Relaxed structures from a DFT study of AlH(CH3)2 adsorbed on Al/Rh-terminated RhAl(110) precovered with 7.9 CH3 per nm²

They can include metastable forms and reference structures, such as a clean host or a free molecule. Learned potentials proposed many of the starting structures, and made any amorphous part.

A slab (Al33C10H31Rh32), relaxed in rev-vdW-DF2 with the first 32 atoms held:
106
Lattice="10.3569 0 0 -3.4523 9.7646 0 0 0 25" pbc="T T F"
Rh 0.863 1.221 6
Al 3.452 1.221 6
Rh 6.042 1.221 6
Al 8.631 1.221 6
Al 0 3.662 6
Rh 2.589 3.662 6
Al 5.178 3.662 6
Rh 7.768 3.662 6
Rh -0.863 6.103 6
Al 1.726 6.103 6
Rh 4.315 6.103 6
Al 6.905 6.103 6
Al -1.726 8.544 6
Rh 0.863 8.544 6
Al 3.452 8.544 6
Rh 6.042 8.544 6
Al 0 0 8.114
Rh 2.589 0 8.114
Al 5.178 0 8.114
Rh 7.768 0 8.114
Rh -0.863 2.441 8.114
Al 1.726 2.441 8.114
Rh 4.315 2.441 8.114
Al 6.905 2.441 8.114
Al -1.726 4.882 8.114
Rh 0.863 4.882 8.114
Al 3.452 4.882 8.114
Rh 6.042 4.882 8.114
Rh -2.589 7.324 8.114
Al 0 7.324 8.114
Rh 2.589 7.324 8.114
Al 5.179 7.324 8.114
Rh 0.887 1.204 10.193
Rh 6.015 1.238 10.19
Rh 7.795 3.643 10.19
Rh 2.566 3.679 10.188
Rh -0.887 6.121 10.188
Rh 4.343 6.084 10.19
Rh 0.89 8.527 10.193
Rh 6.018 8.561 10.189
Al 3.459 1.221 10.271
Al 8.631 1.214 10.268
Al 0.006 3.662 10.268
Al 5.18 3.656 10.268
Al 1.728 6.097 10.266
Al 6.911 6.104 10.266
Al -1.723 8.539 10.269
Al 3.458 8.544 10.266
Rh 4.33 2.437 12.329
Rh 0.879 4.874 12.32
Rh -2.575 7.312 12.322
Rh 4.325 9.747 12.318
Rh -0.821 2.408 12.365
Al 1.76 2.425 12.359
Al 6.928 2.418 12.362
Al -1.694 4.869 12.36
Al 3.479 4.857 12.37
Rh 6.089 4.852 12.358
Al 0.027 7.299 12.369
Rh 2.636 7.287 12.36
Al 5.212 7.306 12.367
Al -3.425 9.734 12.362
Rh -0.815 9.733 12.368
Al 1.761 9.751 12.377
C 7.029 0.457 14.339
C 0.176 5.388 14.344
C 3.671 2.919 14.375
C 7.101 7.793 14.358
C -0.652 2.281 14.536
C 6.371 4.663 14.505
C 2.897 7.09 14.51
C -0.579 9.565 14.521
H 6.037 0.092 14.659
H 7.088 1.501 14.688
H 2.7 2.516 14.706
H 3.703 3.972 14.702
H -0.813 5.027 14.672
H 0.241 6.439 14.674
H 6.13 7.393 14.693
H 7.132 8.845 14.685
H 3.807 0.239 14.892
H 2.038 0.375 14.947
H 9.536 1.244 14.854
H 4.454 2.387 14.936
H 0.319 2.647 14.89
H 8.897 2.937 14.899
H 6.309 3.634 14.879
H 0.928 4.83 14.919
H 7.306 5.108 14.869
H 5.537 5.232 14.94
H 2.787 6.061 14.875
H -2.478 7.259 14.924
H 3.851 7.491 14.877
H 2.087 7.693 14.946
H -0.658 8.535 14.889
H 4.315 9.644 14.913
H 5.701 9.332 16.946
H 0.495 0.088 17.096
H 7.728 2.527 17.064
Al 9.294 2.173 17.174
H 1.229 3.398 17.286
H -0.095 4.591 17.275
C 9.823 0.292 17.437
C 0.207 3.601 17.649
H 9.801 0.054 18.516
H 0.278 3.683 18.748

A slab (Al33C10H31Rh32), relaxed in rev-vdW-DF2 with the first 32 atoms held:
106
Lattice="10.3569 0 0 -3.4523 9.7646 0 0 0 25" pbc="T T F"
Rh 0.863 1.221 6
Al 3.452 1.221 6
Rh 6.042 1.221 6
Al 8.631 1.221 6
Al 0 3.662 6
Rh 2.589 3.662 6
Al 5.178 3.662 6
Rh 7.768 3.662 6
Rh -0.863 6.103 6
Al 1.726 6.103 6
Rh 4.315 6.103 6
Al 6.905 6.103 6
Al -1.726 8.544 6
Rh 0.863 8.544 6
Al 3.452 8.544 6
Rh 6.042 8.544 6
Al 0 0 8.114
Rh 2.589 0 8.114
Al 5.178 0 8.114
Rh 7.768 0 8.114
Rh -0.863 2.441 8.114
Al 1.726 2.441 8.114
Rh 4.315 2.441 8.114
Al 6.905 2.441 8.114
Al -1.726 4.882 8.114
Rh 0.863 4.882 8.114
Al 3.452 4.882 8.114
Rh 6.042 4.882 8.114
Rh -2.589 7.324 8.114
Al 0 7.324 8.114
Rh 2.589 7.324 8.114
Al 5.179 7.324 8.114
Rh 0.848 1.243 10.191
Al 3.404 1.207 10.25
Rh 6.034 1.216 10.154
Al 8.639 1.233 10.199
Rh 2.597 3.672 10.225
Al 5.159 3.652 10.235
Rh 7.793 3.655 10.192
Rh -0.857 6.114 10.225
Rh 4.301 6.113 10.207
Al -1.729 8.522 10.235
Rh 0.877 8.534 10.207
Rh 6.039 8.536 10.154
Al 3.459 8.553 10.216
Al 0.02 3.691 10.295
Al 1.737 6.119 10.28
Al 6.907 6.053 10.251
Rh 7.832 0.092 12.215
Rh 6.048 4.738 12.243
Rh -1.002 9.724 12.241
Al 5.214 0.034 12.341
Al 10.34 0.013 12.294
Rh 4.226 2.324 12.252
Al 6.921 2.429 12.294
Rh -0.843 2.47 12.347
Rh 0.917 4.958 12.349
Rh 7.686 7.201 12.252
Al 5.198 7.37 12.342
Rh 2.691 7.466 12.329
Al 3.454 4.915 12.467
Al 0.03 7.335 12.467
Al 1.663 2.446 13.077
Al -1.701 4.822 13.077
H -0.694 2.676 13.954
C 4.66 1.211 14.129
C 6.494 7.243 14.13
C 4.638 4.629 14.211
C -0.637 8.351 14.209
H 5.711 4.372 14.349
H -1.228 9.284 14.343
H 5.373 0.391 14.381
H 5.476 7.625 14.38
Al 8.586 1.159 14.513
C 1.135 5.267 14.486
C 2.947 7.827 14.453
H 3.731 0.974 14.641
H 5.132 2.071 14.614
H 6.593 6.29 14.643
H 7.134 7.986 14.614
H 4.098 3.81 14.696
H -1.237 7.576 14.696
H 3.56 8.691 14.743
H 2.175 5.209 14.825
H 4.474 5.552 14.78
H 0.736 6.228 14.826
H 0.289 8.497 14.78
H 3.394 6.937 14.912
H 1.959 7.956 14.912
H 0.571 4.469 14.963
C 1.822 2.3 15.093
C 8.464 4.924 15.093
H 2.006 1.274 15.441
H 7.436 4.753 15.441
H 6.621 2.765 15.516
H 2.616 2.93 15.521
H -1.566 5.885 15.518
H -3.055 9.612 15.531
H 0.879 2.615 15.563
H -1.278 4.145 15.566
C 9.759 0.204 15.817
C 7.289 1.948 15.81
H 6.674 1.145 16.25
H 5.754 9.121 16.257
H 9.909 0.937 16.629
H 7.924 2.339 16.623

A slab (Al33C10H31Rh32), relaxed in rev-vdW-DF2 with the first 32 atoms held:
106
Lattice="10.3569 0 0 -3.4523 9.7646 0 0 0 25" pbc="T T F"
Rh 0.863 1.221 6
Al 3.452 1.221 6
Rh 6.042 1.221 6
Al 8.631 1.221 6
Al 0 3.662 6
Rh 2.589 3.662 6
Al 5.178 3.662 6
Rh 7.768 3.662 6
Rh -0.863 6.103 6
Al 1.726 6.103 6
Rh 4.315 6.103 6
Al 6.905 6.103 6
Al -1.726 8.544 6
Rh 0.863 8.544 6
Al 3.452 8.544 6
Rh 6.042 8.544 6
Al 0 0 8.114
Rh 2.589 0 8.114
Al 5.178 0 8.114
Rh 7.768 0 8.114
Rh -0.863 2.441 8.114
Al 1.726 2.441 8.114
Rh 4.315 2.441 8.114
Al 6.905 2.441 8.114
Al -1.726 4.882 8.114
Rh 0.863 4.882 8.114
Al 3.452 4.882 8.114
Rh 6.042 4.882 8.114
Rh -2.589 7.324 8.114
Al 0 7.324 8.114
Rh 2.589 7.324 8.114
Al 5.179 7.324 8.114
Rh 0.872 1.229 10.188
Rh 6.088 1.167 10.215
Al 8.675 1.235 10.248
Rh 2.609 3.64 10.216
Al 5.171 3.639 10.227
Rh 7.753 3.666 10.185
Rh -0.876 6.097 10.175
Al 1.744 6.125 10.238
Rh 4.3 6.118 10.178
Al 6.901 6.086 10.246
Rh 6.058 8.543 10.209
Rh 0.84 8.559 10.202
Al 3.465 8.551 10.245
Al 3.441 1.217 10.291
Al 0.04 3.662 10.267
Al -1.729 8.537 10.263
Rh 6.034 4.802 12.248
Al 0.105 0.046 12.345
Rh 4.384 2.381 12.309
Al 6.936 2.395 12.303
Rh -0.774 2.483 12.281
Rh 0.976 4.958 12.271
Al -0.015 7.263 12.343
Al 5.239 7.261 12.332
Rh 2.712 7.364 12.254
Rh -0.887 9.718 12.35
Al 8.652 4.819 12.372
Al 3.507 4.852 12.358
Rh 7.765 7.217 12.363
Rh 4.506 9.737 12.396
Al 1.693 9.709 12.471
Al 1.816 2.489 13.106
H 7.419 0.692 13.785
C 8.762 3.393 14.192
C 5.058 5.202 14.19
C 2.028 8.54 14.202
C 0.645 5.787 14.27
C 5.048 2.105 14.381
H 2.608 7.616 14.389
H 8.472 4.437 14.451
H 4.025 4.909 14.48
H 0.187 6.767 14.502
C 7.735 6.946 14.51
C -1.011 9.601 14.498
H 7.922 2.803 14.588
H 5.152 6.232 14.553
H 6.072 2.4 14.66
H 1.059 8.415 14.689
H 4.885 1.111 14.803
H -0.722 3.177 14.812
H 5.711 4.556 14.793
H 0.018 5.056 14.788
H 1.625 5.82 14.757
H 7.103 6.119 14.838
H -0.819 8.58 14.834
H 2.586 9.301 14.759
Al 5.152 9.29 14.823
H 1.462 0.118 14.897
H 3.19 0.506 14.925
H 4.371 2.798 14.886
H -1.622 6.784 14.925
H 7.365 7.874 14.971
C 1.911 2.94 15.084
H 2.583 3.805 15.203
H 0 1.421 15.542
H 0.956 3.261 15.521
H 2.301 2.135 15.721
H 3.816 7.132 15.886
C 9.653 0.716 15.988
C 4.503 7.945 16.139
H 8.906 1.309 16.551
H 5.395 7.509 16.621
H 10.192 0.109 16.733
H 4.008 8.562 16.913

A slab (Al33C10H31Rh32), relaxed in rev-vdW-DF2 with the first 32 atoms held:
106
Lattice="10.3569 0 0 -3.4523 9.7646 0 0 0 25" pbc="T T F"
Rh 0.863 1.221 6
Al 3.452 1.221 6
Rh 6.042 1.221 6
Al 8.631 1.221 6
Al 0 3.662 6
Rh 2.589 3.662 6
Al 5.178 3.662 6
Rh 7.768 3.662 6
Rh -0.863 6.103 6
Al 1.726 6.103 6
Rh 4.315 6.103 6
Al 6.905 6.103 6
Al -1.726 8.544 6
Rh 0.863 8.544 6
Al 3.452 8.544 6
Rh 6.042 8.544 6
Al 0 0 8.114
Rh 2.589 0 8.114
Al 5.178 0 8.114
Rh 7.768 0 8.114
Rh -0.863 2.441 8.114
Al 1.726 2.441 8.114
Rh 4.315 2.441 8.114
Al 6.905 2.441 8.114
Al -1.726 4.882 8.114
Rh 0.863 4.882 8.114
Al 3.452 4.882 8.114
Rh 6.042 4.882 8.114
Rh -2.589 7.324 8.114
Al 0 7.324 8.114
Rh 2.589 7.324 8.114
Al 5.179 7.324 8.114
Rh 0.836 1.24 10.19
Rh 6.065 1.203 10.188
Rh 2.613 3.645 10.188
Rh 7.741 3.681 10.19
Rh -0.837 6.085 10.19
Rh 4.291 6.12 10.192
Rh 6.066 8.527 10.189
Rh 0.836 8.562 10.193
Al 3.45 1.226 10.267
Al 8.624 1.22 10.266
Al -0.001 3.668 10.268
Al 5.173 3.662 10.268
Al 1.719 6.102 10.271
Al 6.904 6.11 10.268
Al -1.731 8.544 10.266
Al 3.449 8.55 10.269
Rh 7.754 0.012 12.323
Rh 4.301 2.45 12.322
Rh 0.85 4.887 12.331
Rh 7.758 7.34 12.32
Rh 2.544 0.035 12.36
Al 5.153 0.023 12.369
Al 10.325 0.017 12.367
Al 1.701 2.465 12.37
Al 6.874 2.455 12.36
Rh 9.448 2.471 12.358
Al 3.419 4.898 12.359
Rh 6.001 4.916 12.364
Al 8.609 4.904 12.363
Al -0.034 7.337 12.377
Rh 2.543 7.355 12.367
Al 5.152 7.354 12.36
C -1.86 6.869 14.344
C 4.99 1.947 14.352
C 1.499 4.414 14.381
C 4.976 9.302 14.362
C 2.271 0.238 14.508
C 9.157 2.667 14.503
C 5.811 5.06 14.533
C 2.298 7.531 14.519
H 4.924 0.897 14.683
H 5.977 2.311 14.681
H 1.465 3.362 14.709
H 2.469 4.817 14.712
H -1.923 5.826 14.694
H -0.869 7.235 14.665
H 4.943 8.25 14.689
H 5.948 9.701 14.696
H 7.651 0.073 14.925
H 2.381 1.267 14.873
H -0.368 2.096 14.941
H 8.22 2.225 14.866
H 4.235 2.507 14.922
H -1.135 3.696 14.877
H 6.62 4.409 14.903
H 4.84 4.69 14.884
H 0.715 4.948 14.938
H 5.973 6.098 14.85
H 3.132 6.958 14.949
H 1.363 7.093 14.889
H -2.601 7.448 14.914
H 2.376 8.562 14.885
H -0.373 9.4 14.948
H -2.136 9.602 14.873
H 6.412 7.766 16.95
H 7.757 4.766 17.08
H 4.7 7.291 17.099
Al 6.202 5.166 17.181
H 5.167 2.774 17.285
H 3.876 4.003 17.265
C 5.723 7.06 17.441
C 4.886 3.776 17.646
H 5.75 7.298 18.519
H 4.795 3.706 18.744

A slab (Al33C10H31Rh32), relaxed in rev-vdW-DF2 with the first 32 atoms held:
106
Lattice="10.3569 0 0 -3.4523 9.7646 0 0 0 25" pbc="T T F"
Rh 0.863 1.221 6
Al 3.452 1.221 6
Rh 6.042 1.221 6
Al 8.631 1.221 6
Al 0 3.662 6
Rh 2.589 3.662 6
Al 5.178 3.662 6
Rh 7.768 3.662 6
Rh -0.863 6.103 6
Al 1.726 6.103 6
Rh 4.315 6.103 6
Al 6.905 6.103 6
Al -1.726 8.544 6
Rh 0.863 8.544 6
Al 3.452 8.544 6
Rh 6.042 8.544 6
Al 0 0 8.114
Rh 2.589 0 8.114
Al 5.178 0 8.114
Rh 7.768 0 8.114
Rh -0.863 2.441 8.114
Al 1.726 2.441 8.114
Rh 4.315 2.441 8.114
Al 6.905 2.441 8.114
Al -1.726 4.882 8.114
Rh 0.863 4.882 8.114
Al 3.452 4.882 8.114
Rh 6.042 4.882 8.114
Rh -2.589 7.324 8.114
Al 0 7.324 8.114
Rh 2.589 7.324 8.114
Al 5.179 7.324 8.114
Rh 0.848 1.242 10.191
Rh 6.034 1.215 10.154
Al 8.639 1.233 10.199
Rh 2.597 3.671 10.225
Al 5.158 3.651 10.234
Rh 7.793 3.655 10.192
Rh -0.857 6.114 10.225
Rh 4.301 6.113 10.207
Al -1.73 8.522 10.235
Rh 0.877 8.534 10.207
Rh 6.039 8.535 10.155
Al 3.459 8.553 10.216
Al 3.404 1.207 10.251
Al 0.02 3.69 10.295
Al 1.737 6.118 10.28
Al 6.908 6.053 10.251
Rh 7.833 0.091 12.216
Rh 6.047 4.736 12.242
Rh -1.002 9.722 12.242
Al 5.215 0.033 12.341
Al 10.34 0.012 12.294
Rh 4.227 2.323 12.253
Al 6.922 2.429 12.294
Rh -0.843 2.469 12.347
Rh 0.917 4.957 12.349
Rh 7.686 7.201 12.253
Al 5.198 7.368 12.342
Rh 2.69 7.466 12.329
Al 3.453 4.914 12.466
Al 0.03 7.334 12.465
Al 1.663 2.445 13.077
Al -1.701 4.822 13.076
H -0.699 2.679 13.954
C 4.66 1.208 14.13
C 6.492 7.243 14.13
C 4.636 4.627 14.21
C -0.64 8.35 14.209
H 5.71 4.379 14.349
H -1.231 9.281 14.349
H 5.372 0.388 14.382
H 5.474 7.625 14.381
Al 8.589 1.157 14.513
C 1.135 5.266 14.486
C 2.945 7.829 14.454
H 3.731 0.971 14.64
H 5.131 2.067 14.615
H 6.59 6.29 14.643
H 7.133 7.985 14.614
H 4.1 3.806 14.696
H -1.237 7.571 14.694
H 3.56 8.692 14.742
H 2.174 5.209 14.826
H 4.465 5.551 14.777
H 0.735 6.227 14.826
H 0.287 8.494 14.778
H 3.39 6.939 14.913
H 1.958 7.961 14.913
H 0.57 4.468 14.962
C 1.822 2.299 15.093
C 8.463 4.923 15.092
H 2.009 1.274 15.441
H 7.434 4.751 15.439
H 6.619 2.759 15.512
H 2.615 2.931 15.521
H -1.568 5.883 15.52
H -3.051 9.612 15.536
H 0.879 2.613 15.563
H -1.28 4.143 15.564
C 9.761 0.202 15.819
C 7.29 1.945 15.808
H 6.676 1.14 16.248
H 5.755 9.118 16.255
H 9.908 0.933 16.633
H 7.923 2.339 16.622

A slab (Al33C10H31Rh32), relaxed in rev-vdW-DF2 with the first 32 atoms held:
106
Lattice="10.3569 0 0 -3.4523 9.7646 0 0 0 25" pbc="T T F"
Rh 0.863 1.221 6
Al 3.452 1.221 6
Rh 6.042 1.221 6
Al 8.631 1.221 6
Al 0 3.662 6
Rh 2.589 3.662 6
Al 5.178 3.662 6
Rh 7.768 3.662 6
Rh -0.863 6.103 6
Al 1.726 6.103 6
Rh 4.315 6.103 6
Al 6.905 6.103 6
Al -1.726 8.544 6
Rh 0.863 8.544 6
Al 3.452 8.544 6
Rh 6.042 8.544 6
Al 0 0 8.114
Rh 2.589 0 8.114
Al 5.178 0 8.114
Rh 7.768 0 8.114
Rh -0.863 2.441 8.114
Al 1.726 2.441 8.114
Rh 4.315 2.441 8.114
Al 6.905 2.441 8.114
Al -1.726 4.882 8.114
Rh 0.863 4.882 8.114
Al 3.452 4.882 8.114
Rh 6.042 4.882 8.114
Rh -2.589 7.324 8.114
Al 0 7.324 8.114
Rh 2.589 7.324 8.114
Al 5.179 7.324 8.114
Rh 0.849 1.242 10.192
Rh 6.035 1.215 10.154
Al 8.64 1.232 10.199
Rh 2.598 3.67 10.226
Al 5.159 3.651 10.235
Rh 7.794 3.655 10.191
Rh -0.856 6.113 10.224
Rh 4.302 6.112 10.207
Al 6.908 6.052 10.25
Al -1.729 8.522 10.235
Rh 0.878 8.534 10.207
Rh 6.039 8.535 10.155
Al 3.459 8.553 10.216
Al 3.405 1.206 10.251
Al 0.02 3.69 10.295
Al 1.737 6.118 10.28
Rh 7.833 0.091 12.215
Rh 6.049 4.736 12.242
Rh -1.001 9.722 12.243
Al 5.215 0.032 12.34
Al 10.341 0.011 12.295
Rh 4.229 2.322 12.253
Al 6.923 2.428 12.292
Rh -0.843 2.469 12.347
Rh 0.916 4.958 12.349
Rh 7.687 7.199 12.251
Al 5.198 7.369 12.342
Rh 2.691 7.464 12.328
Al 3.452 4.914 12.466
Al 0.03 7.335 12.467
Al 1.662 2.443 13.076
Al -1.701 4.823 13.078
H -0.7 2.678 13.954
C 4.673 1.214 14.13
C 6.491 7.227 14.128
C 4.63 4.609 14.209
C -0.624 8.361 14.211
H 5.705 4.362 14.345
H -1.219 9.29 14.348
H 5.353 0.366 14.379
H 5.489 7.643 14.383
Al 8.592 1.154 14.513
C 1.132 5.269 14.486
C 2.952 7.822 14.453
H 3.739 1.011 14.648
H 5.182 2.054 14.611
H 6.561 6.268 14.635
H 7.158 7.942 14.617
H 4.098 3.783 14.691
H -1.218 7.582 14.7
H 3.534 8.707 14.743
H 2.172 5.228 14.825
H 4.456 5.528 14.783
H 0.717 6.222 14.827
H 0.304 8.511 14.777
H 3.437 6.95 14.908
H 1.961 7.909 14.914
H 0.58 4.462 14.962
C 1.819 2.299 15.093
C 8.463 4.925 15.094
H 2.01 1.274 15.442
H 7.435 4.747 15.439
H 2.608 2.936 15.521
H -1.577 5.89 15.518
H -3.044 9.593 15.497
H 0.874 2.609 15.561
H 6.639 2.758 15.55
H -1.275 4.151 15.568
C 9.775 0.187 15.799
C 7.309 1.936 15.829
H 5.772 9.103 16.239
H 6.696 1.13 16.267
H 9.939 0.913 16.614
H 7.953 2.317 16.639
